At the r2SCAN level, Hg15Cd16RuO16Se16 (P1) shows a volume of 21.4 Å³ per atom.
According to vdW-DF-cx, 4H-SnS$_{2}$ has a volume of 22.8 Å³ per atom.
At the r²SCAN+rVV10 level, triclinic WTe$_{3}$O$_{12}$ (P$\bar{1}$, No. 2) shows a volume of 11.5 Å³ per atom.
At the r2SCAN level, Ti16Al48B (Fm-3m) (no spin) shows a volume of 15.5 Å³ per atom.